Benchmark for C14 VBe2

### Density
| source | value | notes |
|---|---|---|
| expt. | 3.8 g/cm³ | - |
| PBEsol | 4.024 g/cm³ | calculated |
| r²SCAN | 3.94 g/cm³ | calculated |
| BEEF-vdW | 3.93 g/cm³ | calculated |
| PBE | 3.94 g/cm³ | calculated |

### Lattice constant a
| source | value | notes |
|---|---|---|
| expt. | 4.399 Å | hexagonal |
| r²SCAN | 4.356 Å | calculated |
| PBEsol | 4.337 Å | calculated |

### Lattice constant c
| source | value | notes |
|---|---|---|
| expt. | 7.14 Å | C14 |
| expt. | 7.145 Å | hexagonal |
| expt. | 7.144 Å | MgZn2 type (C14), X-ray diffraction |
| expt. | 7.13 Å | C14 |
| r²SCAN | 7.03 Å | calculated |
| PBEsol | 6.989 Å | calculated |